Calculations on an atomically thin sheet of hexagonal InGaS₂ (indium gallium sulfide) (P6₃mc, No. 186) (3-layer-thick film) with HSE06@PBE (remark: doubtful) yield an E_vac − E_VBM of 6.76 eV.
When bulk CdBr2 (R-3m) is measured, the band gap is 4.5 eV. Calculations on an atomically thin sheet of CdCl2-type CdBr₂ (1-layer-thick film) with HSEsol yield a calculated direct band gap of 4.471 eV.